{"compound": "Ca3Ag4Ge4", "space_group": "Immm", "system": "(100) surface, ending in Ca3Ag4Ge4 over Ca3Ag4Ge4", "method": "DFT-r2SCAN", "work function [eV]": 3.82}
{"compound": "NdCuSi", "space_group": "P63/mmc", "system": "(0001) surface, ending in CuSi over Nd", "method": "DFT-r2SCAN", "work function [eV]": 5.04}
{"compound": "BaNbF7 (0 0 1) surface", "space_group": "P2_1/m, monoclinic", "system": "F-terminated, with F beneath", "method": "DFT-r2SCAN", "calculated gap at face [eV]": 4.97}
{"compound": "wurtzite AlN", "space_group": "P63mc", "system": "Cd on Al's site", "method": "DFT-HSE06", "net spin moment (charge +1) [μB]": 2, "net spin moment (charge 0) [μB]": 1, "net spin moment (charge -1) [μB]": 0}
{"compound": "Ca4Rh3H12", "space_group": "Im-3m", "system": "(110) surface, ending in half a plane of H over 2 H and Ca2Rh2H2", "method": "DFT-r2SCAN", "work function [eV]": 3.92}
{"compound": "GdAuIn (0001) surface", "space_group": "P-62m, hexagonal", "system": "Au2In3-terminated, with Gd3Au beneath", "method": "DFT-r2SCAN", "work function [eV]": 4.34}
{"compound": "cubic GaAs", "system": "Mg_Ga–Sn_Ga pair", "method": "DFT-r2SCAN", "lowest energy found relative to the nearest pair (charge 0, 5.67 Å apart) [eV]": 0.06}
{"compound": "GaMo4Te4Se4", "space_group": "F-43m, cubic", "system": "V_Te^{0} center, Te-rich chemical potentials", "method": "DFT-r2SCAN", "unrelaxed formation energy [eV]": 3.15, "change of net moment [μB]": 0.0}
{"compound": "SrN2 (0 0 1) surface", "space_group": "I4/mmm, tetragonal", "system": "N-terminated, with Sr beneath", "method": "DFT-r2SCAN", "surface energy [J/m²]": 0.62}
{"compound": "Bi3CuO6 (1 1 0) surface", "space_group": "P2/m, monoclinic", "system": "O-terminated, with O and BiO beneath", "method": "DFT-r2SCAN", "outer atoms move out from slab middle (O) [Å]": -0.38}
{"compound": "Ag2GaBS4", "space_group": "I-4, tetragonal", "system": "S_Ga center", "method": "r2SCAN with HSE06 band edges", "transition level above valence band (-2/-3) [eV]": 1.96, "transition level below conduction band (-2/-3) [eV]": 0.86}
{"compound": "BaSr2MgSi2O8", "space_group": "P-3m1", "system": "O vacancy, site 6i at 0.18 0.82 0.68", "method": "r2SCAN with HSE06 band edges", "remark": "further charges may be stable", "transition level above valence band (+2/0) [eV]": 3.39, "transition level below conduction band (+2/0) [eV]": 3.27, "transition level above valence band (0/-2) [eV]": 6.32, "transition level below conduction band (0/-2) [eV]": 0.34}
{"compound": "Ba5Mg2 (1 1 0) surface", "space_group": "Ibam, orthorhombic", "system": "terminated by half a layer of Ba, with Mg beneath", "method": "DFT-r2SCAN", "work function [eV]": 2.54}
{"compound": "Hf2TiS6", "space_group": "C2/m, monoclinic", "system": "H_i center", "method": "r2SCAN+rVV10 with HSE06 band edges", "remark": "further charges may be stable", "unpaired electrons (charge +1)": 0.00, "unpaired electrons (charge 0)": 1}
{"compound": "ScCrO4", "space_group": "I41/amd", "method": "DFT-r2SCAN", "magnetisation [T]": 0.17, "spin polarisation at Fermi level [%]": 100}
{"compound": "PdSO4", "space_group": "C2/c", "system": "O vacancy, site 8f at 0.17 0.06 0.79, in the growth that favours it most", "method": "r2SCAN with HSE06 band edges", "remark": "further charges may be stable", "formation energy with Fermi level in mid gap [eV]": 0.74}